compound & space group & method & result \\
\hline
InTe$_{5}$ & Cm & r2SCAN+rVV10 & average Bader volume per In atom 21.1 Å3; average Bader volume per Te atom 33.3 Å3 \\
PbRaI$_{4}$ & C2/m & r2SCAN+rVV10 shifted to the HSE06 gap & absorption threshold for vertical transitions at α = 1 μm⁻¹ 3.53 eV; computed blueshift of the absorption onset from the bandgap 0.22 eV; absorption threshold for vertical transitions at α = 10 μm⁻¹ 4.04 eV; α$_{direct}$ at λ = 589 nm 0.00 per μm; photovoltaic efficiency limit of a 0.5 μm film from direct optical transitions 1.0 % \\
Zr2FeIr & P4/mmm & r²SCAN & zirconium 4d occupation number per atom 3.1; centroid of the occupied Zr 4d PDOS (E$_{F}$ = 0) -2.69 eV; iron 3d occupation number per atom 6.9; centroid of the occupied Fe 3d PDOS (E$_{F}$ = 0) -1.77 eV; iridium 5d occupation number per atom 8.0; centroid of the occupied Ir 5d PDOS (E$_{F}$ = 0) -3.44 eV \\
BaV$_{2}$O$_{4}$(SeO$_{3}$)$_{2}$·H$_{2}$O & P2$_{1}$/c & HSE06 & computed band-gap energy 2.6 eV \\
Ba2AgO & P21/c & r2SCAN+rVV10 & V/N 30 A^3/atom \\
Sn$_{4}$Cu$_{2}$Ni & C2/m & r²SCAN & L* (CIELAB colour) 86; redness (a*) 1; CIELAB b* 0.00; chroma C* 1 \\
CaIrF$_{6}$·2H$_{2}$O & P2$_{1}$/c & r²SCAN & θ$_{CW}$ -0.24 K \\
Sc4HfSb5 & Immm & r2SCAN+rVV10 & N_3d(E$_{F}$) of Sc in states/(eV·Sc atom) 0.31; N_5d(E$_{F}$) of Hf in states/(eV·Hf atom) 0.64; N_5s(E$_{F}$) of Sb in states/(eV·Sb atom) 0.002; N_5p(E$_{F}$) of Sb in states/(eV·Sb atom) 0.087 \\
GaInZnTe$_{2}$S$_{2}$ & C2 & r2SCAN+rVV10 & bulk modulus (K) 40.0 GPa \\
NbHfSi & Pnma & r²SCAN & mean ε2 over 800–2500 nm (interband only, no Drude term) 37 \\
Sn$_{2}$Al$_{2}$Sr & I4/mmm & r²SCAN & unscreened Drude plasma energy 6.47 eV; minimum principal-axis bare plasma energy ħω_p,min 2.34 eV; lowest bulk plasmon energy 12.45 eV; solar absorptance of an opaque sample 36 %; VLT (10 nm film) 16 %; bandwidth of hyperbolic dispersion 0.85 eV \\
Ni$_{3}$Mo$_{2}$P & P6$_{3}$/mmc & r²SCAN & V/N 12 A^3/atom \\
ThEuF$_{6}$ & Cmme & r²SCAN & energy above the hull (EAH) 13 meV per atom; cohesion energy 5.97 eV/atom; theoretical density 6.33 g/cm3; spin-orbit-corrected formation energy per atom -4.292 eV/atom \\
CoNiP & F-43m & r²SCAN & ħω_p 4.74 eV; v$_{F}$,rms 4.90 ×10⁵ m/s; figure of merit ρ$_{0λ}$ 11.7 ×10⁻¹⁶ Ω m² \\
Zr$_{6}$O & P$\bar{3}$1m & r²SCAN & Re(ε) at 633 nm -1.7; dielectric loss factor ε″ at 633 nm wavelength 27 \\
GaSc$_{2}$Si & P2$_{1}$/m & r²SCAN & V$_{zz}$ at the Ga nucleus -4.15 ×10²¹ V/m²; EFG asymmetry parameter η at the Ga site 0.96; Ga NQCC (absolute value) 17.2 MHz; max. NQR freq. (Ga) 9.82 MHz; V$_{zz}$ at the Si nucleus -1.43 ×10²¹ V/m²; EFG asymmetry parameter η at the Si site 0.11 \\